First-principles data

- tetragonal lithium metaborate: DFT-r2SCAN lattice thermal conductivity in its best direction at 300 K by the Boltzmann equation in r2SCAN 37.86 W/(m K)
- ordered MgSe0.5S0.5 [R-3m, rhombohedral], temperature: 300: DFT-r2SCAN lattice thermal conductivity in its best direction at 300 K by the Boltzmann equation in r2SCAN 5.51 W/(m K), mean lattice thermal conductivity with one isotope of each element at 300 K by the Boltzmann equation in r2SCAN 5.63 W/(m K), share of the heat-carrying phonons' scattering that is by four-phonon collisions at 300 K by the Boltzmann equation in r2SCAN 12.0 %, free path beyond which half of the heat is carried at 300 K by the Boltzmann equation in r2SCAN 15.7 nm, lattice thermal conductivity along a at 300 K by the Boltzmann equation in r2SCAN 5.51 W/(m K), lattice thermal conductivity along b at 300 K by the Boltzmann equation in r2SCAN 5.51 W/(m K)
- CdAsP [Pna21, orthorhombic], temperature: 300: DFT-r2SCAN lattice thermal conductivity in its best direction at 300 K by the Boltzmann equation in r2SCAN 6.52 W/(m K), mean lattice thermal conductivity with one isotope of each element at 300 K by the Boltzmann equation in r2SCAN 6.22 W/(m K), share of the heat-carrying phonons' scattering that is by four-phonon collisions at 300 K by the Boltzmann equation in r2SCAN 9.2 %, free path beyond which half of the heat is carried at 300 K by the Boltzmann equation in r2SCAN 271.8 nm, lattice thermal conductivity along a at 300 K by the Boltzmann equation in r2SCAN 6.49 W/(m K), lattice thermal conductivity along b at 300 K by the Boltzmann equation in r2SCAN 5.44 W/(m K)
- osmium tetraphosphide [C2221, orthorhombic]: DFT-r2SCAN lattice thermal conductivity in its best direction at 300 K by the Boltzmann equation in r2SCAN 30.49 W/(m K)
- Cd2ZnS3 (cadmium zinc sulfide) [Cmc21, orthorhombic], temperature: 300: DFT-r2SCAN lattice thermal conductivity in its best direction at 300 K by the Boltzmann equation in r2SCAN 9.45 W/(m K), mean lattice thermal conductivity with one isotope of each element at 300 K by the Boltzmann equation in r2SCAN 9.34 W/(m K), share of the heat-carrying phonons' scattering that is by four-phonon collisions at 300 K by the Boltzmann equation in r2SCAN 21.5 %, free path beyond which half of the heat is carried at 300 K by the Boltzmann equation in r2SCAN 183.0 nm, lattice thermal conductivity along a at 300 K by the Boltzmann equation in r2SCAN 8.44 W/(m K), lattice thermal conductivity along b at 300 K by the Boltzmann equation in r2SCAN 9.16 W/(m K)
- rutile magnesium fluoride [P42/mnm, tetragonal]: DFT-r2SCAN lattice thermal conductivity in its best direction at 300 K by the Boltzmann equation in r2SCAN 29.82 W/(m K), rise in the lattice thermal conductivity in r2SCAN at 300 K with one isotope of each element 1.52 %
- ordered Mg0.75Zn0.25O [Pm-3m, cubic]: DFT-r2SCAN lattice thermal conductivity in its best direction at 300 K by the Boltzmann equation in r2SCAN 22.95 W/(m K)
- ordered MgSe0.2S0.8 [R-3m, rhombohedral], temperature: 300: DFT-r2SCAN lattice thermal conductivity in its best direction at 300 K by the Boltzmann equation in r2SCAN 6.83 W/(m K), mean lattice thermal conductivity with one isotope of each element at 300 K by the Boltzmann equation in r2SCAN 6.37 W/(m K), share of the heat-carrying phonons' scattering that is by four-phonon collisions at 300 K by the Boltzmann equation in r2SCAN 14.2 %, free path beyond which half of the heat is carried at 300 K by the Boltzmann equation in r2SCAN 11.5 nm, lattice thermal conductivity along a at 300 K by the Boltzmann equation in r2SCAN 6.83 W/(m K), lattice thermal conductivity along b at 300 K by the Boltzmann equation in r2SCAN 6.83 W/(m K)
- LiCaAlN2 [P21/c]: DFT-r2SCAN lattice thermal conductivity in its best direction at 300 K by the Boltzmann equation in r2SCAN 10.82 W/(m K)
- LaTaN3 [C2/m], temperature: 300, grain: 20: DFT-r2SCAN lattice thermal conductivity in its best direction at 300 K by the Boltzmann equation in r2SCAN 10.02 W/(m K), mean lattice thermal conductivity with one isotope of each element at 300 K by the Boltzmann equation in r2SCAN 8.17 W/(m K), share of the heat-carrying phonons' scattering that is by four-phonon collisions at 300 K by the Boltzmann equation in r2SCAN 2.5 %, free path beyond which half of the heat is carried at 300 K by the Boltzmann equation in r2SCAN 40.0 nm, lattice thermal conductivity along a at 300 K by the Boltzmann equation in r2SCAN 6.65 W/(m K), lattice thermal conductivity along b at 300 K by the Boltzmann equation in r2SCAN 10.02 W/(m K)
- Ag2CdSiSe3S [Pmn21], temperature: 300: DFT-r2SCAN lattice thermal conductivity in its best direction at 300 K by the Boltzmann equation in r2SCAN 0.74 W/(m K), mean lattice thermal conductivity with one isotope of each element at 300 K by the Boltzmann equation in r2SCAN 0.63 W/(m K), share of the heat-carrying phonons' scattering that is by four-phonon collisions at 300 K by the Boltzmann equation in r2SCAN 23.6 %, free path beyond which half of the heat is carried at 300 K by the Boltzmann equation in r2SCAN 39.6 nm, lattice thermal conductivity along a at 300 K by the Boltzmann equation in r2SCAN 0.60 W/(m K), lattice thermal conductivity along b at 300 K by the Boltzmann equation in r2SCAN 0.53 W/(m K)
- La3BiO6 (lanthanum bismuth oxide) [I213, cubic], temperature: 300: DFT-r2SCAN lattice thermal conductivity in its best direction at 300 K by the Boltzmann equation in r2SCAN 1.71 W/(m K), mean lattice thermal conductivity with one isotope of each element at 300 K by the Boltzmann equation in r2SCAN 1.72 W/(m K), share of the heat-carrying phonons' scattering that is by four-phonon collisions at 300 K by the Boltzmann equation in r2SCAN 17.7 %, free path beyond which half of the heat is carried at 300 K by the Boltzmann equation in r2SCAN 35.8 nm, lattice thermal conductivity along a at 300 K by the Boltzmann equation in r2SCAN 1.71 W/(m K), lattice thermal conductivity along b at 300 K by the Boltzmann equation in r2SCAN 1.71 W/(m K)
- KNaTiO3 (potassium sodium titanium oxide) [C2/c, monoclinic]: r2SCAN+rVV10 lattice thermal conductivity in its best direction at 300 K by the Boltzmann equation in r2SCAN 6.62 W/(m K)
- TiSn2O6 (titanium tin oxide) [P42/mnm, tetragonal]: DFT-r2SCAN lattice thermal conductivity in its best direction at 300 K by the Boltzmann equation in r2SCAN 21.09 W/(m K)
- Cd2Sn2SbP3 [C2, monoclinic]: r2SCAN+rVV10 lattice thermal conductivity in its best direction at 300 K by the Boltzmann equation in r2SCAN 9.25 W/(m K), rise in the lattice thermal conductivity in r2SCAN with dispersion forces at 300 K with one isotope of each element 2.18 %
- Sc2TeSe2 [Immm, orthorhombic]: DFT-r2SCAN lattice thermal conductivity in its best direction at 300 K by the Boltzmann equation in r2SCAN 7.20 W/(m K)